DFT results

NbBe3 in R-3m; r2SCAN+rVV10; G 137 GPa; Young's modulus 319 GPa
VO2 in C2/m; r2SCAN meta-GGA; G 45 GPa; Young's modulus 118 GPa
Nb2N3 in Pnma; r2SCAN meta-GGA; G 147 GPa; Young's modulus 383 GPa
PdAu3Re4N8 in P63/mmc; DFT (PBEsol); G 124 GPa; Young's modulus 325 GPa
BaRh2Zn2 in I4/mmm; r2SCAN meta-GGA; G 32 GPa; Young's modulus 86 GPa
KSi2As2 in Immm; r2SCAN+rVV10; G 16 GPa; Young's modulus 41 GPa
FeTiN2 in I41/amd; r2SCAN meta-GGA; G 149 GPa; Young's modulus 373 GPa
Mg12Zn3ReTe16 in I-43m; r2SCAN+rVV10; G 14 GPa; Young's modulus 38 GPa